{"compound": "norbergite-type Fe3BO6 (101)", "method": "r2SCAN+U", "surface formation energy [J m⁻²]": 1.27}
{"compound": "AgPd5Ni3 (910)", "space_group": "I4mm, tetragonal", "method": "r2SCAN meta-GGA", "surface formation energy [J m⁻²]": 1.53}
{"compound": "AgCO2F2 (100)", "space_group": "P2_1/c, monoclinic", "method": "r2SCAN meta-GGA", "surface formation energy [J m⁻²]": 0.12}
{"compound": "NaSbO3", "space_group": "Pm-3m", "system": "(310) surface", "method": "r2SCAN meta-GGA", "remark": "perhaps lowered by a distortion", "surface formation energy [J m⁻²]": 1.37}